Computed values

We ran DFT-r2SCAN on ScZn2Ge3 [Pmm2] and found that its volume is 18 Å³/atom. When Ag<sub>2</sub>SeO<sub>2</sub> [R-3m] is calculated with DFT-r2SCAN, the net magnetic moment is 0.0 μB/atom. When MnSnVO<sub>6</sub> [P2/c] is calculated with HSE06+D3 (remark: the magnetic order is undecided), the largest atomic moment is 4.08 μB, the magnetisation is 0.12 T and the lead of parallel spins over the best other order is 0.0 meV per magnetic atom. We ran r2SCAN+rVV10 on Ba<sub>2</sub>ZnSb<sub>2</sub> [Ibam] and found that its formation energy is -1.1 eV/atom. We ran r2SCAN+rVV10 on Na<sub>13</sub>Sn<sub>4</sub>TcO<sub>18</sub> [C2] and found that its density is 4.49 g/cm³, its energy above competing phases is 22 meV/atom and its cohesive energy is 4.29 eV/atom. When BaCo4RuO7 [Cc] is calculated with r2SCAN+U (remark: the magnetic order is undecided), the largest atomic moment is 2.42 μB and the magnetisation is 0.29 T. We ran DFT-r2SCAN on Mn<sub>7</sub>Co<sub>9</sub>B<sub>4</sub> [Cmmm] and found that its volume is 10 Å³/atom. We ran r2SCAN+rVV10 on PdGeAs<sub>2</sub> [Pmc2<sub>1</sub>] and found that its formation energy is -0.2 eV/atom. When Ti3RuC [P4/mmm] is calculated with DFT-r2SCAN, the volume is 14 Å³/atom. When Fe<sub>4</sub>O<sub>5</sub> [Cmcm] is calculated with r2SCAN+U, the largest atomic moment is 3.89 μB, the magnetisation is 0.00 T and the lead of parallel spins over the best other order is -93 meV per magnetic atom. When the (105) facet of Y<sub>7</sub>Zn<sub>2</sub>H<sub>10</sub> [I4/mmm] is calculated with DFT-PBEsol, the work function is 3.3 eV. When V<sub>3</sub>BC<sub>2</sub> [Cmcm] is calculated with DFT-r2SCAN, the shear modulus is 201.8 GPa and the Young's modulus is 493 GPa. When Rh2BeSi [Fm-3m] is calculated with DFT-r2SCAN, the net magnetic moment is 0.0 μB/atom. We ran DFT-r2SCAN on the (113) facet of Ca<sub>6</sub>Mg<sub>3</sub>Al [P2<sub>1</sub>/m] and found that its surface energy is 0.6 J/m2. When LiTiO<sub>2</sub> [Cm] is calculated with DFT-r2SCAN, the volume is 9 Å³/atom. We ran AMSET (on r2SCAN's bands) on Ga<sub>6</sub>AlAs<sub>7</sub> [R3m] and found that its mobility of electrons in the cell is 6273.9 cm²/(V s) and its mobility of holes in the cell is 317.0 cm²/(V s).